Simulation summary

When Ba3CaTa2O9 (space group P63/mmc) is calculated with r2SCAN, the directionally averaged hole effective mass (harmonic mean) is 2.804 m0.